First-principles data

We ran r²SCAN on r²SCAN+rVV10 geometries on an O atom (in CO2; bonded to C; accepting an H bond from N) of reacted CO2 (turned into CH2NO2 (with NH2 from the slab, on Al)) on AlN(0001) with three NH2 and one NH3 per four outermost Al atoms, one on each (coverage 1.00 per nm²) (remark: the slab has an unscreened polarization field; other products may be lower) and found that its net Bader charge of the oxygen atom in the ground state is -1.25 e, its q_Bader(O) with the core hole (hole charge included) is -0.70 e and its adsorbate's uptake of Bader electrons in response to core ionisation (overstates the charge transfer) is 0.37.

When the band of the torsion of OH bonded to Ga (one mode per cell) at the reacting site before the step O-H* + SiMe3(NMe2) → O-SiMe3* + HNMe2 on amorphous InGaZnO4 with 6.9 OH/nm² (1.2 nm² cell) is calculated with r²SCAN+rVV10 (remark: not checked against measurements; one small patch, and a learned potential made the glass), the surface-normal component of the infrared intensity per cell is 19 km/mol.

When diffusion of the pair of substitutional B and a vacancy on Si sites along the coincidence interface of C54 TiSi2(001) with Si-terminated 3C-SiC(111) (matched at 3:7 surface cells, rotated by 10.7°, SiC strained by 1.6% and 1%, with a the shortest axis and c the longest) is calculated with GGA-PBEsol (remark: the same calculation in r2SCAN missed its lab check; an idealized interface), the defect segregation energy with respect to bulk TiSi2 (negative = bound) is -2.65 eV.

When the etch step *Zn + *OH + HF(g) → *Zn-F + H2O(g) (HF turning OH into H2O) on hydroxylated wurtzite ZnO(10-10), with 3.0 terminal OH, 3.0 bridging OH and 3.0 H2O per nm² (1.34 nm² cell) is calculated with HSE06-D3(BJ)//r²SCAN+rVV10 (remark: not checked against measurements), the activation energy from the adsorbed state is 0.20 eV, the transition state energy ETS referenced to the free reactants is -0.60 eV, the reverse activation energy relative to the adsorbed products is 0.40 eV and the effective barrier (largest energy rise from an earlier to a later state along the pathway, including desorption) is 0.70 eV.

When an ordered monolayer of the alkyne C14H26 (R-C≡CH → RCC* + ½ H2, R = dodecyl) on bare (110)-oriented RuAl surface (3.99 molecules per nm², 1 per cell) is calculated with BEEF-vdW on rev-vdW-DF2 geometries (remark: not checked against measurements; r2SCAN+rVV10's magnetism here may be an artefact), the reaction energy per molecule relative to the uncoated surface and gas-phase molecules (negative = favorable) is -2.56 eV and the Φ_bare is 4.91 eV.

When the reaction O-TiBr3* + H2O → O-TiBr2(OH)* + HBr (co-reactant's ligand exchange; following O-H* + TiBr4 → O-TiBr3* + HBr; the grafted Ti is bonded to one O of the surface) on α-cristobalite SiO2(101) with 4.9 single silanols per nm² (1.63 nm² cell) is calculated with transition-state theory on HSE06-D3(BJ)//r²SCAN+rVV10 (remark: r2SCAN+rVV10 missed its lab check on barriers; the products lie above the transition state), the log10(k/s⁻¹) from the adsorbed state at 400 °C is 6.1.

We ran HSE on missing O atom near the interface of amorphous Y2O3 with amorphous SiO2 (4.3 Å into the amorphous Y2O3 from interface 1, at a site bonded to 3 Y) (remark: one site in one model; the glass itself may hold the carrier; this method missed its lab check) and found that its thermodynamic charge-state transition energy (+1/0) measured from the valence band top of amorphous Y2O3 is 4.27 eV, its (+1/0) charge transition level below the CBM of amorphous Y2O3 is 0.88 eV, its thermodynamic charge-state transition energy (+1/0) measured from the valence band top of amorphous SiO2 is 5.85 eV and its (+1/0) charge transition level below the CBM of amorphous SiO2 is 1.62 eV.

We ran PBEsol on r²SCAN geometries on amorphous Cu50Zr50 with one Cu atom replaced by V (mean over sites) (remark: the same calculation in r2SCAN missed its lab check; a learned potential made the glass; only 1 site gave a value; sites were chosen for an easy hop of the host's atom) and found that its ΔEa vs Cu self-diffusion, vacancy hop (barrier difference − binding) is -0.38 eV.

We ran r²SCAN-D4//ωB97X-D3(BJ) on the gas-phase dissociative electron attachment e⁻ + Co(CO)2(NO)(PMe3) → Co(CO)2(NO)⁻ + PMe3 (remark: not checked against measurements) and found that its thermodynamic threshold energy at 0 K is 0.16 eV.

We ran harmonic transition-state theory on rev-vdW-DF2 on the reaction Mo(N(CH3)2)3(NH3)* → Mo(HN(CH3)2)(N(CH3)2)2(NH2)* on Mo/N-terminated β-Mo2N(001) (remark: this method missed its lab check on barriers; only an estimate, as no saddle converged; further bonds break past the saddle) and found that its log10(k1/s⁻¹), forward step, T = 200 °C is 2.5, its log10(k1/s⁻¹), forward step, T = 300 °C is 4.3, its log10(k1/s⁻¹), forward step, T = 400 °C is 5.6 and its log10 of the reverse rate coefficient in s⁻¹ at 300 °C is 0.2.

We ran r²SCAN ΔSCF on H_i–V_W in 2H-tungsten(IV) selenide (P63/mmc, No. 194) (2H polytype, at the measured lattice, charge +1, atom: Se with 2 W at 2.46 to 2.55 Å, 2.6 Å from the defect) (remark: such values missed their lab check, which had only other elements; the ground state's spin is unsure; less sure, as charge may have moved towards the hole) and found that its Se 3d core-level binding energy shift from the defect-free crystal is -0.76 eV and its final-state relaxation contribution to the Se 3d BE shift from the perfect-lattice value is -0.37 eV.

We ran HSE on Cd on Hf's site in HfO2 (P42/nmc) and found that its nearest-neighbor Cd-O distance (charge state 0) is 2.21 Å, its off-center displacement of Cd (charge state 0) is 0.13 Å, its nearest-neighbor Cd-O distance (charge state -2) is 2.23 Å and its off-center displacement of Cd (charge state -2) is 0.01 Å.

We ran r²SCAN+rVV10 on Ag_i in ordered InAs0.25P0.75 (P-43m, No. 215) (an ordered alloy) and found that its Bader charge on Ag for defect charge state q = +1 is 0.15 e.

We ran ωB97M-V/SMD//B3LYP-D4 with 12 explicit outer waters plus a DLPNO-CCSD(T) correction found without them on the ligand substitution [Ru(C2H8N2)(H2O)4]²⁺ + C2H8N2 ⇄ [Ru(C2H8N2)2(H2O)2]²⁺ + 2 H2O in aqueous medium (ligand, in any protonation state: ethylenediamine) (remark: the same calculation in ωB97M-V/SMD missed its lab check; the method's mean absolute error on like measurements is 2.3 log units; a structure keeps a stray imaginary mode) and found that its log10 of the stability constant at 25 °C is 19.5.

We ran ωB97M-V//ωB97X-D3(BJ) on the gas-phase reaction MoO2I2 + (CH3)2NNH2 → MoO2(CH3N(CH3)NH)I + HI and found that its κ_Eckart (highest TS, 100 °C) is 1, its κ_Eckart (highest TS, 200 °C) is 1, its κ_Eckart (highest TS, 300 °C) is 1 and its κ_Eckart (highest TS, 400 °C) is 1.

We ran r²SCAN+rVV10 on wurtzite GaN co-doped with Ca (8.33% of cation sites) and Zr (8.33% of cation sites) ((0001) film at -2% biaxial strain, one quasi-random Ga40Ca4Zr4N48 cell) and found that its mean Ca bond length is 2.245 Å.

We ran HISS + transition-state theory with a kT/h prefactor on an N vacancy near the interface of SiO2 on the polar faces of Al0.25Ga0.75N (0.7 Å into the Al0.25Ga0.75N from interface 2, the N face, (000-1), of Al0.25Ga0.75N against SiO2, total charge +2, reaction: H in the N vacancy → the vacancy + H on a nearby anion) (remark: one path at one site in one model; may include a change elsewhere in the stack; the products have a lower arrangement; not checked against measurements) and found that its log10(k_rev/s⁻¹) with zero-point energy correction at 125 °C is -6.4 and its log10(k_rev/s⁻¹) with zero-point energy correction at 400 °C is 1.7.

We ran r²SCAN+rVV10 on wurtzite ZnO co-doped with Na (8.33% of cation sites) and Sc (8.33% of cation sites) (stress-free, one quasi-random Zn40Na4Sc4O48 cell, uniform polarization reversal through the layered hexagonal structure) and found that its volume per cation at the transition state is 23.14 Å^3, its axial ratio c/a at the transition state is 1.306 and its calculated electronic band gap (at the transition state) is 1.54 eV.

When Ni_Al in alpha-aluminium oxide (R-3c, No. 167) (charge -1, spin 1, about C3 symmetry, nucleus: Ni with 6 O at 1.98 to 2.07 Å, part of the defect and with the most spin) is calculated with HSE (remark: not checked against measurements), the nickel-61 quadrupolar coupling constant CQ is -0.53 MHz.

We ran HSE06 on r²SCAN geometries on a Zn atom (bonded to 4 O; 2.81 Å from the defect) at an O vacancy holding two H (charge 0; as two H on metals; the missing O was bonded to 3 In and 1 Zn; nearest metals In at 1.7 Å, Zn at 2.3 Å, In at 2.4 Å, In at 2.7 Å and In at 3.6 Å) in amorphous In-Zn-O with In:Zn = 1:3 (remark: such values missed their lab check; a learned potential made the glass) and found that its ⁶⁷Zn quadrupole coupling C_Q (eQV_zz/h) is 32.6 MHz.

When (CH3)3CNH2(ads) → (CH3)3CNH(ads) + H(ads) on Mo(110) at a CO precoverage of 10.7 nm⁻² (1.12 nm² cell) is calculated with optB88-vdW//rev-vdW-DF2 (remark: the same calculation in rev-vdW-DF2 missed its lab check on clean surfaces' barriers), the activation energy (Ea) relative to the adsorbed reactant state is 1.53 eV and the saddle-point energy with respect to the gaseous reactant is 1.02 eV.

We ran B3LYP-D4/C-PCM on the first transition state in the aqueous cleavage of the Si-H bond of Si(OH)3-H by HF with H3O⁺ (3 further explicit waters, etchant at 1 mol/L, its parts already together, associative path; at this point: Si-F forms and H transfer) and found that its silicon–hydrogen separation along the bond to the leaving group is 1.460 Å, its imaginary-mode frequency νi (magnitude) is 245 1/cm, its forming Si–F bond distance is 2.181 Å and its ∠(forming bond, bond to LG) is 76 degrees.

We ran r²SCAN-D4/SMD//B3LYP-D4 with no outer waters on the aqueous conversion of [Mn(C2H7NO)(OH)(H2O)3]⁺ (octahedral, sextet, ligand bound by 1 alcohol OH and 1 amine N, protonated at coordinated alcohol O) to [Mn(C2H7NO)(OH)(H2O)4]⁺ (octahedral, sextet, ligand bound by 1 amine N, protonated at alcohol O) (balanced by liquid water; ligand, in any protonation state: ethanolamine) (remark: not checked against measurements) and found that its standard Gibbs energy change (ΔG°, 25 °C) is -4.1 kJ mol⁻¹.

We ran ωB97X-D3(BJ) on the gas-phase abstraction Rh(EtCp)(chd) + F → Rh(cyclo[C(CHCH3)CHCHCHCH])(chd) + HF (chd: 1,3-cyclohexadiene) and found that its first reactant's reacting C–H bond length is 1.10 Å, its C-H Mayer BO (reacting bond, reactant 1) is 0.94, its atomic charge of Rh in the first reactant from Hirshfeld population analysis is 0.33 e and its Hirshfeld (stockholder) charge on the carbon atom at the site of reaction in the first reactant is -0.07 e.

We ran LDA on the polar o-phase of ZrO2 (Pca2₁) ((011) film at +1% biaxial strain, uniform polarization reversal with oxygen crossing the cation planes, through Pbcm) (remark: the same calculation in r2SCAN+rVV10 missed its lab check; real films switch at far lower fields) and found that its Ec,int from the path's maximum slope, forward direction is 14.6 MV/cm and its theoretical intrinsic coercivity from the steepest slope of the polarization-reversal path, backward is 14.6 MV/cm.

We ran rev-vdW-DF2 on Al(CH3)2Br* → Al(CH3)Br* + CH3* on D0₂₃ ZrAl3(110) (Al-terminated) (remark: this method puts whole depositions too far uphill) and found that its reaction energy relative to isolated adsorbed species, without coadsorbate interactions is -0.05 eV.

We ran PBEsol on r²SCAN geometries on Mn_B in titanium diboride (TiB2) (P6/mmm, No. 191) and found that its atomic magnetic moment of manganese is 1.17 μB.

We ran r²SCAN on C on Si's site next to Ti on Si's site in 4H-SiC (P63mc) (in its lowest form at each charge) (remark: not checked against measurements) and found that its minimum principal component of the elastic dipole tensor, charge state -1, Fermi level at the valence band maximum (positive for expansion) is -8.7 eV, its elastic dipole tensor, middle principal component, q = -1, EF at VBM, positive if the defect expands the lattice is -5.2 eV and its highest elastic dipole principal value for the defect with charge -1, Fermi level at the top of the valence band (expansion positive) is 0.5 eV.

When the reaction Co(acac)2* → Co(CH3C(O)CHC(CH2)O)(acac)* + H* on Si-terminated CoSi2(111) precovered with 8.1 H per nm² (1.49 nm² cell, acac: acetylacetonate) is calculated with RPBE//rev-vdW-DF2 (remark: the layer has a lower arrangement that the search missed), the saddle-point energy with respect to the gaseous reactant is 1.26 eV and the transition-state destabilisation relative to the clean surface, both energies referenced to the gas (positive = less stable) is 0.22 eV.

We ran r²SCAN on F bound to the Al vacancy in Ti2AlC (P63/mmc, No. 194) (F next to 3 Ti, including the vacancy's formation, F taken from HF with release of H2, removed Al referred to the pure element) (remark: not checked against measurements) and found that its dissolution energy neglecting zero-point vibrations is 0.88 eV and its zero-point-corrected energy of solution ΔE_sol is 0.82 eV.

We ran PBEsol on HSE06 geometries on Ti_Hf–F_O in ordered Hf0.5Zr0.5O2 (Pc, No. 7) (polar orthorhombic phase, Hf and Zr in alternate (001) planes, charge 0, spin 1/2, on the O site with 2 Hf and 1 Zr at a mean 2.11 Å, about C1 symmetry, nucleus: Zr with 7 O at 2.04 to 2.25 Å, 3.35 Å from the atom with the most spin) (remark: hardly checked against measurements for such a metal; the isotropic part is numerically unsure by about 3 MHz; the isotropic part lacks core polarization) and found that its isotropic hyperfine parameter a for zirconium-91 is -8.30 MHz.

We ran r²SCAN+rVV10 on a C atom (bonded to 2 H, C and S) of intact adsorbed EtSH on bare Pt(111) (coverage 0.94 per nm²) and found that its d(C–H) is 1.09 Å, its length of the C–C bond is 1.51 Å, its d(C–S) is 1.84 Å and its vertical position with respect to the top non-H surface atom prior to adsorption is 3.2 Å.